TASK gives an O vacancy near the interface of the (001) face of monoclinic HfO₂ on amorphous SiO₂ (1.5 Å from interface 1 in m-HfO₂) (remark: one site in one model; the defect moves or rebonds away from this site; its rebonding leaves an atom further out short of a bond; the same calculation in HSE06 missed its lab check) a (+2/0) charge transition level above the VBM of monoclinic HfO₂ of 3.53 eV and a (0/-2) charge transition level above the VBM of monoclinic HfO₂ of 5.01 eV.